Relaxed structures from a DFT study of the reaction SiH2I2* → SiHI2* + H* on Si-terminated tetragonal WSi2(112) precovered with 9.6 CO per nm²

They can include metastable forms and reference structures, such as a clean host or a free molecule. Learned potentials proposed many of the starting structures, and made any amorphous part.

A slab (C12O12Si60W24), relaxed in rev-vdW-DF2 with the first 48 atoms held:
108
Lattice="12.8777 0 0 -3.2607 9.6582 0 0 0 27.5" pbc="T T F"
Si 3.079 3.092 6
Si 9.518 3.092 6
Si -0.154 6.311 6
Si 6.285 6.311 6
Si 3.051 9.531 6
Si 9.49 9.531 6
Si 5.51 2.3 6.67
Si 11.949 2.3 6.67
Si 2.276 5.519 6.67
Si 8.715 5.519 6.67
Si -0.957 8.739 6.67
Si 5.482 8.739 6.67
W 1.479 1.485 7.322
W 7.918 1.485 7.322
W 4.685 4.705 7.322
W 11.124 4.705 7.322
W 1.451 7.924 7.322
W 7.89 7.924 7.322
Si 3.887 0.671 7.973
Si 10.326 0.671 7.973
Si 0.654 3.89 7.973
Si 7.093 3.89 7.973
Si 3.86 7.109 7.973
Si 10.299 7.109 7.973
Si 3.085 3.098 8.643
Si 9.524 3.098 8.643
Si -0.148 6.317 8.643
Si 6.29 6.317 8.643
Si 3.057 9.537 8.643
Si 9.496 9.537 8.643
W 5.493 2.283 9.294
W 11.932 2.283 9.294
W 2.26 5.503 9.294
W 8.699 5.503 9.294
W -0.973 8.722 9.294
W 5.465 8.722 9.294
Si 1.462 1.468 9.946
Si 7.901 1.468 9.946
Si 4.668 4.688 9.946
Si 11.107 4.688 9.946
Si 1.435 7.907 9.946
Si 7.874 7.907 9.946
Si 3.893 0.676 10.616
Si 10.332 0.676 10.616
Si 0.66 3.896 10.616
Si 7.099 3.896 10.616
Si 3.866 7.115 10.616
Si 10.304 7.115 10.616
W 3.118 3.08 11.335
W 9.492 3.064 11.321
W -0.194 6.342 11.322
W 6.282 6.303 11.308
W 3.036 9.514 11.322
W 9.5 9.541 11.306
Si 8.792 5.429 11.879
Si 2.305 5.484 11.882
Si 5.408 8.725 11.928
Si 5.493 2.273 11.96
Si 11.941 2.274 12.036
Si -0.998 8.761 11.957
Si 7.84 8.044 12.372
Si 7.931 1.497 12.7
Si 4.695 4.698 12.708
Si 11.112 4.717 12.685
Si 1.386 7.9 12.681
Si 1.426 1.478 12.879
W 0.657 4.001 13.083
W 10.258 0.631 13.232
W 3.942 0.63 13.346
W 7.143 3.908 13.294
W 10.245 7.198 13.313
W 3.86 7.131 13.393
Si 7.541 6.288 13.83
Si 3.066 9.537 13.838
Si 9.872 3.036 13.939
Si 9.223 9.441 13.895
Si 3.189 3.002 13.994
Si -0.298 6.204 13.985
Si 1.995 5.724 14.377
Si 6.013 8.132 14.458
Si 5.564 2.568 14.723
Si -1.027 8.803 14.704
C 0.619 0.913 14.918
Si 5.358 5.522 14.981
Si 0.229 2.696 15.123
C 1.833 3.638 15.146
C 10.312 0.706 15.239
C 7.927 3.791 15.162
C 9.834 6.761 15.245
C 3.373 7.572 15.3
C 4.086 0.487 15.353
C 6.738 1.151 15.39
C 11.303 3.389 15.7
C -0.218 7.386 15.723
O 1.479 0.229 15.777
O 2.125 4.88 15.822
C 4.988 3.888 16.068
C 6.051 7.109 16.172
O 7.422 0.93 16.338
O 8.159 3.826 16.309
O 10.419 0.755 16.4
O 9.62 6.606 16.373
O 3.099 7.761 16.42
O 4.237 0.438 16.51
O 11.035 4.073 16.614
O 0.002 7.077 16.846
O 4.619 3.798 17.201
O 6.445 7.178 17.283
